DFT results

At the rev-vdW-DF2 level, trigonal Al₆S₃Se₂Te (space group P3m1) shows a median energy of the optical transitions of 4.985 eV and a hole mass (harmonic mean over directions) of 0.314 m_e.

According to r2SCAN-L, hexagonal HfO (space group P6̄2m) has a density of states within about 0.2 eV of the Fermi level of 0.024 states/eV per atom.

At the DFT-r2SCAN level, orthorhombic B₄Co₃Fe (space group Pmm2) shows a density of states within about 0.2 eV of the Fermi level of 0.333 states/eV per atom, a spin polarisation near the Fermi level of 18.55 % and a largest spin moment on one atom of 1.304 μB.

According to PET-OMAD-S (machine-learned potential), chalcopyrite CuInSe₂ (space group I4̄2d) (applied [001]–[100] shear of +5.4%) has an energy relative to the unstrained cell of 6.657 meV/atom and a shear stress of 1.627 GPa.